DFT results

Within LDA (CP2K, on a learned potential's structure), the C-segregated Σ3(111) Mo GB (2-fold cell, interstitial site 3) is found to have a grain boundary specific resistivity of 0.9324 fΩ m².